Crystal & System & Method & Remark & Largest Mo-Cl bond length change, adsorbed minus free molecule [Å] \\
\hline
adsorbed MoO$_{2}$Cl$_{2}$ on the clean (001) surface of C54-TiSi$_{2}$ & coverage 0.64 per nm², intact & r2SCAN+rVV10 & partly dissociated, with a bond stretched by over 18%; the thin slab distorts; the surface is metastable, as it has a lower form; at best metastable, as a reacted form is lower in r2SCAN+rVV10 & 0.433 \\